DFT results

With hybrid DFT (HSE06), we obtain for the (010) surface of NbWPd2Si2 in P21/m (7.4 Å film) a work function φ of 4.52 eV. Calculations on an isolated sheet of VSn2S5Se in Cm, monoclinic (1 monolayer) with rVV10 (remark: doubtful: the smearing may have much effect on the result) yield a net spin moment of 0.11 Bohr magnetons per atom. With PET-OMat-S (machine-learned potential), we obtain for La3Al2 in P4/mbm, tetragonal a bulk modulus K of 43 GPa. With PET-OMat-S+D3(BJ) (machine-learned potential), we obtain for the SrCa5Se6 (010) surface in C2/m, monoclinic (18.9 Å thick) a surface energy of 1.06 J m-2.